DFT results

Task: estimate the binary-encounter-Bethe (BEB) theory on Hartree-Fock orbitals with an ωB97M-V threshold result for gaseous Si(NMe2)2 (name: bis(dimethylamido)silicon) (remark: not checked against measurements).
Answer: total electron-impact ionization cross section at 50 eV 17.8 Å², total electron-impact ionization cross section at 70 eV 18.7 Å², total electron-impact ionization cross section at 100 eV 18.1 Å², total electron-impact ionization cross section at 200 eV 14.3 Å², total electron-impact ionization cross section at 500 eV 8.30 Å² and total electron-impact ionization cross section at 1000 eV 5.01 Å²

Q: What does binary-encounter-Bethe (BEB) theory on Hartree-Fock orbitals with an ωB97M-V threshold give for gaseous Ru(dmbd)(CO) (name: carbonyl(2,3-dimethylbutadiene)ruthenium) (remark: not checked against measurements; Hartree-Fock's electronic state may differ from DFT's)?
A: The total electron-impact ionization cross section at 50 eV is 21.8 Å², the total electron-impact ionization cross section at 70 eV is 23.2 Å², the total electron-impact ionization cross section at 100 eV is 22.8 Å², the total electron-impact ionization cross section at 200 eV is 18.4 Å², the total electron-impact ionization cross section at 500 eV is 10.9 Å² and the total electron-impact ionization cross section at 1000 eV is 6.67 Å².

Task: estimate the binary-encounter-Bethe (BEB) theory on Hartree-Fock orbitals with an ωB97M-V threshold result for gaseous InMe(NH3) (name: ammine(methyl)indium) (remark: not checked against measurements).
Answer: total electron-impact ionization cross section at 50 eV 10.8 Å², total electron-impact ionization cross section at 70 eV 11.2 Å², total electron-impact ionization cross section at 100 eV 10.8 Å², total electron-impact ionization cross section at 200 eV 8.54 Å², total electron-impact ionization cross section at 500 eV 5.10 Å² and total electron-impact ionization cross section at 1000 eV 3.13 Å²

Q: What does binary-encounter-Bethe (BEB) theory on Hartree-Fock orbitals with an ωB97M-V threshold give for gaseous Ti(NH2)3 (name: triamidotitanium) (remark: not checked against measurements; Hartree-Fock's electronic state may differ from DFT's; may be too high, from the shift of the highest orbital)?
A: The total electron-impact ionization cross section at 50 eV is 12.8 Å², the total electron-impact ionization cross section at 70 eV is 13.4 Å², the total electron-impact ionization cross section at 100 eV is 12.9 Å², the total electron-impact ionization cross section at 200 eV is 10.3 Å², the total electron-impact ionization cross section at 500 eV is 6.08 Å² and the total electron-impact ionization cross section at 1000 eV is 3.70 Å².

Q: What does binary-encounter-Bethe (BEB) theory on Hartree-Fock orbitals with an ωB97M-V threshold give for gaseous Si(NMe2)3(OMe) (name: tris(dimethylamino)(methoxy)silane) (remark: not checked against measurements)?
A: The total electron-impact ionization cross section at 50 eV is 27.5 Å², the total electron-impact ionization cross section at 70 eV is 29.6 Å², the total electron-impact ionization cross section at 100 eV is 29.2 Å², the total electron-impact ionization cross section at 200 eV is 23.5 Å², the total electron-impact ionization cross section at 500 eV is 13.9 Å² and the total electron-impact ionization cross section at 1000 eV is 8.43 Å².

Q: What does binary-encounter-Bethe (BEB) theory on Hartree-Fock orbitals with an ωB97M-V threshold give for gaseous Se(NMe2) (name: (dimethylamido)selenium) (remark: not checked against measurements)?
A: The total electron-impact ionization cross section at 50 eV is 11.5 Å², the total electron-impact ionization cross section at 70 eV is 11.9 Å², the total electron-impact ionization cross section at 100 eV is 11.4 Å², the total electron-impact ionization cross section at 200 eV is 8.80 Å², the total electron-impact ionization cross section at 500 eV is 5.06 Å² and the total electron-impact ionization cross section at 1000 eV is 3.04 Å².

Task: estimate the binary-encounter-Bethe (BEB) theory on Hartree-Fock orbitals with an ωB97M-V threshold result for gaseous CHI2 (name: diiodomethyl radical) (remark: not checked against measurements).
Answer: total electron-impact ionization cross section at 50 eV 12.5 Å², total electron-impact ionization cross section at 70 eV 12.4 Å², total electron-impact ionization cross section at 100 eV 11.4 Å², total electron-impact ionization cross section at 200 eV 8.35 Å², total electron-impact ionization cross section at 500 eV 4.61 Å² and total electron-impact ionization cross section at 1000 eV 2.72 Å²

Q: What does binary-encounter-Bethe (BEB) theory on Hartree-Fock orbitals with an ωB97M-V threshold give for gaseous HfCpF (name: (cyclopentadienyl)fluorohafnium) (remark: not checked against measurements; its ionization threshold is unsure; Hartree-Fock's electronic state may differ from DFT's; spin-contaminated)?
A: The total electron-impact ionization cross section at 50 eV is 15.3 Å², the total electron-impact ionization cross section at 70 eV is 16.1 Å², the total electron-impact ionization cross section at 100 eV is 15.7 Å², the total electron-impact ionization cross section at 200 eV is 12.5 Å², the total electron-impact ionization cross section at 500 eV is 7.44 Å² and the total electron-impact ionization cross section at 1000 eV is 4.54 Å².

Q: What does binary-encounter-Bethe (BEB) theory on Hartree-Fock orbitals with an ωB97M-V threshold give for gaseous RuMe2 (name: dimethylruthenium) (remark: not checked against measurements; Hartree-Fock's electronic state may differ from DFT's)?
A: The total electron-impact ionization cross section at 50 eV is 11.9 Å², the total electron-impact ionization cross section at 70 eV is 12.4 Å², the total electron-impact ionization cross section at 100 eV is 12.0 Å², the total electron-impact ionization cross section at 200 eV is 9.54 Å², the total electron-impact ionization cross section at 500 eV is 5.63 Å² and the total electron-impact ionization cross section at 1000 eV is 3.42 Å².

Q: What does binary-encounter-Bethe (BEB) theory on Hartree-Fock orbitals with an ωB97M-V threshold give for gaseous Ag(N2) (name: (dinitrogen)silver) (remark: not checked against measurements; Hartree-Fock's electronic state may differ from DFT's)?
A: The total electron-impact ionization cross section at 50 eV is 7.28 Å², the total electron-impact ionization cross section at 70 eV is 7.78 Å², the total electron-impact ionization cross section at 100 eV is 7.76 Å², the total electron-impact ionization cross section at 200 eV is 6.57 Å², the total electron-impact ionization cross section at 500 eV is 4.13 Å² and the total electron-impact ionization cross section at 1000 eV is 2.58 Å².

Task: estimate the binary-encounter-Bethe (BEB) theory on Hartree-Fock orbitals with an ωB97M-V threshold result for gaseous In(C5Me5)Me2 (name: dimethyl(pentamethylcyclopentadienyl)indium) (remark: not checked against measurements).
Answer: total electron-impact ionization cross section at 50 eV 33.0 Å², total electron-impact ionization cross section at 70 eV 34.8 Å², total electron-impact ionization cross section at 100 eV 33.7 Å², total electron-impact ionization cross section at 200 eV 26.7 Å², total electron-impact ionization cross section at 500 eV 15.7 Å² and total electron-impact ionization cross section at 1000 eV 9.56 Å²

Task: estimate the binary-encounter-Bethe (BEB) theory on Hartree-Fock orbitals with an ωB97M-V threshold result for gaseous Ni(CO)2(NH3) (name: amminedicarbonylnickel) (remark: not checked against measurements; its ionization threshold is unsure; Hartree-Fock's electronic state may differ from DFT's).
Answer: total electron-impact ionization cross section at 50 eV 9.76 Å², total electron-impact ionization cross section at 70 eV 11.1 Å², total electron-impact ionization cross section at 100 eV 11.6 Å², total electron-impact ionization cross section at 200 eV 10.5 Å², total electron-impact ionization cross section at 500 eV 6.93 Å² and total electron-impact ionization cross section at 1000 eV 4.45 Å²

Task: estimate the binary-encounter-Bethe (BEB) theory on Hartree-Fock orbitals with an ωB97M-V threshold result for gaseous Ti(OMe)2 (name: dimethoxotitanium) (remark: not checked against measurements; Hartree-Fock's electronic state may differ from DFT's).
Answer: total electron-impact ionization cross section at 50 eV 11.4 Å², total electron-impact ionization cross section at 70 eV 12.3 Å², total electron-impact ionization cross section at 100 eV 12.3 Å², total electron-impact ionization cross section at 200 eV 10.2 Å², total electron-impact ionization cross section at 500 eV 6.21 Å² and total electron-impact ionization cross section at 1000 eV 3.82 Å²

Q: What does binary-encounter-Bethe (BEB) theory on Hartree-Fock orbitals with an ωB97M-V threshold give for gaseous LaCl2 (name: lanthanum dichloride) (remark: not checked against measurements; Hartree-Fock's electronic state may differ from DFT's)?
A: The total electron-impact ionization cross section at 50 eV is 12.3 Å², the total electron-impact ionization cross section at 70 eV is 12.4 Å², the total electron-impact ionization cross section at 100 eV is 11.6 Å², the total electron-impact ionization cross section at 200 eV is 8.75 Å², the total electron-impact ionization cross section at 500 eV is 4.93 Å² and the total electron-impact ionization cross section at 1000 eV is 2.94 Å².

Q: What does binary-encounter-Bethe (BEB) theory on Hartree-Fock orbitals with an ωB97M-V threshold give for gaseous Ta(NtBu)(NH2)2 (name: diamido(tert-butylimido)tantalum) (remark: not checked against measurements; Hartree-Fock's electronic state may differ from DFT's)?
A: The total electron-impact ionization cross section at 50 eV is 21.7 Å², the total electron-impact ionization cross section at 70 eV is 22.9 Å², the total electron-impact ionization cross section at 100 eV is 22.3 Å², the total electron-impact ionization cross section at 200 eV is 17.7 Å², the total electron-impact ionization cross section at 500 eV is 10.4 Å² and the total electron-impact ionization cross section at 1000 eV is 6.33 Å².

Q: What does binary-encounter-Bethe (BEB) theory on Hartree-Fock orbitals with an ωB97M-V threshold give for gaseous RuMe4 (name: tetramethylruthenium) (remark: not checked against measurements; Hartree-Fock's electronic state may differ from DFT's; may be too high, from the shift of the highest orbital)?
A: The total electron-impact ionization cross section at 50 eV is 19.4 Å², the total electron-impact ionization cross section at 70 eV is 20.1 Å², the total electron-impact ionization cross section at 100 eV is 19.3 Å², the total electron-impact ionization cross section at 200 eV is 15.2 Å², the total electron-impact ionization cross section at 500 eV is 8.87 Å² and the total electron-impact ionization cross section at 1000 eV is 5.36 Å².